Simulation summary

PET-OMAD-S+D3(BJ) (machine-learned potential) predicts that monoclinic AgSbS16F6 (C2/c) (remark: without LO-TO splitting) has a highest phonon wavenumber at q = 0 (without LO–TO splitting) of 620 cm^-1.

PET-OMat-S (machine-learned potential) predicts that tetragonal VNi4S4 (I-42m) (remark: without LO-TO splitting) has a highest phonon wavenumber at q = 0 (without LO–TO splitting) of 454 cm^-1.

PET-MAD-S 1.6 (machine-learned potential) predicts that monoclinic HfIn2F8 (C2/m) has a cell volume per atom of 17 Å³ per atom.

DFT-r2SCAN predicts that hexagonal Na3Ba3Sb2Bi (P-62m) (sheared by +3.6% between the [11-20] and [0001] axes) has a conduction-band effective mass of 0.24 m₀.

DFT-r2SCAN predicts that Y7Ni2TeSe (Imm2) (-0.5% uniaxial strain along [001]) has an E_strained − E_unstrained of 0.125 meV per atom and a uniaxial stress (+ tensile, − compressive) of -0.348 GPa.

DFT-PBEsol predicts that hexagonal Co3Cu (P-6m2) has an enthalpy of formation of 0.1 eV/atom.

GFN1-xTB (tight binding) gives rhombohedral In4Al3As4P3 (R3m) a cell volume per atom of 24 Å³ per atom.

DFT-PBEsol predicts that trigonal CoAu2Ga2 (P3m1) has a net magnetic moment μ of 0.1 μ_B/atom.

GW (G0W0 from PBE) gives trigonal ScGaAl2O6 (P-3m1) (constrained to the ScInAl2O6 lattice) a theoretical bandgap of 4.7 eV.

PET-OMat-S+D3(BJ) (machine-learned potential) predicts that orthorhombic H5NCl2 (Imm2) (remark: without LO-TO splitting) has a highest phonon wavenumber at q = 0 (without LO–TO splitting) of 3182 cm^-1.

r2SCAN+rVV10 predicts that triclinic Pb4Cd2O4BrCl3 (P1) has a conduction-band effective mass of 0.47 m₀.

BKS (force field) predicts that high quartz (SiO2) (uniaxial [0001] strain of +1.6%, laterally clamped) has an E_strained − E_unstrained of 2.570 meV per atom and a uniaxial stress (+ tensile, − compressive) of 3.714 GPa.